Calculated properties

- α-cristobalite SiO₂(101) surface with 4.9 single silanol groups per nm², C atom (in C7H9O2Si; bonded to 3 H and O) of the adsorbed product of the step O-SiPh(OMe)2* + H2O → O-SiPh(OH)(OMe)* + MeOH (earlier: SiPh(OMe)3 binds at O-H and loses OMe as MeOH), coverage 0.61 per nm²: r²SCAN on r²SCAN+rVV10 geometries (remark: the product may have lower forms) Bader charge of C (ground state) 0.48 e, Bader charge of C (with the core hole, counting its charge) -0.58 e, adsorbate's gain of Bader electrons with the core hole (which overstates the charge transfer) 0.07